First-principles data

formula & space group & method & formation energy [eV/atom] \\
\hline
trigonal Zn$_2$CdCu$_3$O$_6$ & P3m1 & r2SCAN+D4 & -0.98 \\
monoclinic CuGe$_2$As$_3$ & Cc & PBEsol & -0.01 \\
triclinic Ga$_3$Zr$_4$Hf$_2$N$_3$ & P1 & HSE06 & -1.21 \\
Er3InN & Pm-3m & r2SCAN & -1.21 \\